Calculated properties

1. monoclinic hafnium oxide (space group No. 14), pair made of an O self-interstitial and the H interstitial, net spin 1 μB at charge -2 and 0 μB at charge -3, in a metastable form at charge -3: HISS (remark: one charge is never the lowest (negative U); the pair isn't bound at some charges; such values missed their lab check) relaxation energy (charge -2, from the geometry of charge -3) 2.97 eV
2. zinc-blende boron nitride, vanadium dopant on a B site, net spin 2 μB at charge 0 and 3 μB at charge -1: hybrid DFT (HSE06) (remark: such values missed their lab check) relaxation energy (charge 0, from the geometry of charge -1) 0.49 eV, Huang Rhys factor (charge 0, from the geometry of charge -1) 5.5, effective phonon energy (charge 0, along the 0/-1 configuration coordinate) 74 meV, relaxation energy (charge -1, from the geometry of charge 0) 0.46 eV, Huang Rhys factor (charge -1, from the geometry of charge 0) 5.2, effective phonon energy (charge -1, along the 0/-1 configuration coordinate) 72 meV
3. zinc-blende GaAs (space group F-43m), interstitial Fe: hybrid DFT (HSE06) (remark: a lower state may be missing; a charge may not be stable; unreliable, as a larger cell changes the relaxation energy greatly; this method missed its lab check on levels) relaxation energy (electron capture at charge +2) 0.20 eV
4. diamond cubic Si (space group Fd-3m), interstitial N next to interstitial O, net spin 0 μB at charge +1 and 1 μB at charge 0: DFT (r2SCAN) (remark: one charge is never the lowest (negative U); such values missed their lab check) relaxation energy (charge +1, from the geometry of charge 0) 0.70 eV
5. wurtzite gallium nitride, pair made of a missing Ga atom and a Ca dopant on a Ga site, net spin 2 μB at charge +2 and 1 μB at charge +1: hybrid DFT (HSE06) (remark: the same atoms are lower as another defect; such values missed their lab check) relaxation energy (charge +2, from the geometry of charge +1) 0.67 eV, Huang Rhys factor (charge +2, from the geometry of charge +1) 19, effective phonon energy (charge +2, along the +2/+1 configuration coordinate) 31 meV, relaxation energy (charge +1, from the geometry of charge +2) 0.62 eV, Huang Rhys factor (charge +1, from the geometry of charge +2) 17, effective phonon energy (charge +1, along the +2/+1 configuration coordinate) 31 meV
6. hexagonal lanthanum oxide (space group No. 164), Fe dopant on a La site, net spin 6 μB at charge +1 and 5 μB at charge 0: DD-r²SCAN (remark: such values missed their lab check) relaxation energy (charge +1, from the geometry of charge 0) 1.06 eV, Huang Rhys factor (charge +1, from the geometry of charge 0) 38, effective phonon energy (charge +1, along the +1/0 configuration coordinate) 23 meV, relaxation energy (charge 0, from the geometry of charge +1) 1.19 eV, Huang Rhys factor (charge 0, from the geometry of charge +1) 40, effective phonon energy (charge 0, along the +1/0 configuration coordinate) 25 meV
7. 2H-aluminum nitride, pair made of a missing N atom and a Be dopant on an Al site, net spin 0 μB at charge 0 and 1 μB at charge -1: DD-r²SCAN (remark: such values missed their lab check) relaxation energy (charge 0, from the geometry of charge -1) 0.88 eV, Huang Rhys factor (charge 0, from the geometry of charge -1) 16, effective phonon energy (charge 0, along the 0/-1 configuration coordinate) 48 meV, relaxation energy (charge -1, from the geometry of charge 0) 0.86 eV, Huang Rhys factor (charge -1, from the geometry of charge 0) 15, effective phonon energy (charge -1, along the 0/-1 configuration coordinate) 50 meV
8. magnesium oxide (space group No. 225), C dopant on an O site, net spin 2 μB at charge +2 and 3 μB at charge +1: hybrid DFT (HSE06) (remark: one charge is never the lowest (negative U); from an extrapolated curve; such values missed their lab check) relaxation energy (charge +2, from the geometry of charge +1) 2.54 eV, relaxation energy (charge +1, from the geometry of charge +2) 5.96 eV
9. cubic BAs (space group F-43m), Ti on B's site, net spin 1 μB at charge 0 and 2 μB at charge -1: HISS (remark: such values missed their lab check) relaxation energy (charge 0, from the geometry of charge -1) 0.03 eV, Huang Rhys factor (charge 0, from the geometry of charge -1) 1.0, effective phonon energy (charge 0, along the 0/-1 configuration coordinate) 29 meV, relaxation energy (charge -1, from the geometry of charge 0) 0.03 eV, Huang Rhys factor (charge -1, from the geometry of charge 0) 1.0, effective phonon energy (charge -1, along the 0/-1 configuration coordinate) 29 meV
10. beta-gallium oxide (space group No. 12), pair made of a missing O atom and a Be dopant on a Ga site, on the Ga site with 4 O neighbours at a mean 1.84 Å and the O site with 3 Ga neighbours at a mean 1.91 Å, net spin 1 μB at charge 0 and 0 μB at charge -1, in a metastable form at charge -1: HISS (remark: one charge is never the lowest (negative U); such values missed their lab check) relaxation energy (charge 0, from the geometry of charge -1) 2.17 eV, Huang Rhys factor (charge 0, from the geometry of charge -1) 77, effective phonon energy (charge 0, along the 0/-1 configuration coordinate) 26 meV, effective phonon energy (charge -1, along the 0/-1 configuration coordinate) 24 meV
11. bixbyite yttrium oxide, Bi dopant on an Y site, on the Y site with 6 O neighbours at a mean 2.28 Å, net spin 1 μB at charge +1 and 0 μB at charge 0: hybrid DFT (HSE06) (remark: one charge is never the lowest (negative U); such values missed their lab check) relaxation energy (charge +1, from the geometry of charge 0) 0.98 eV, Huang Rhys factor (charge +1, from the geometry of charge 0) 17, effective phonon energy (charge +1, along the +1/0 configuration coordinate) 53 meV, relaxation energy (charge 0, from the geometry of charge +1) 1.08 eV, Huang Rhys factor (charge 0, from the geometry of charge +1) 19, effective phonon energy (charge 0, along the +1/0 configuration coordinate) 53 meV
12. cassiterite (tin dioxide), Pt dopant on a Sn site, net spin 1 μB at charge +1 and 0 μB at charge 0: DD-r²SCAN (remark: such values missed their lab check) relaxation energy (charge +1, from the geometry of charge 0) 0.72 eV, Huang Rhys factor (charge +1, from the geometry of charge 0) 12, effective phonon energy (charge +1, along the +1/0 configuration coordinate) 50 meV, relaxation energy (charge 0, from the geometry of charge +1) 0.78 eV, Huang Rhys factor (charge 0, from the geometry of charge +1) 13, effective phonon energy (charge 0, along the +1/0 configuration coordinate) 54 meV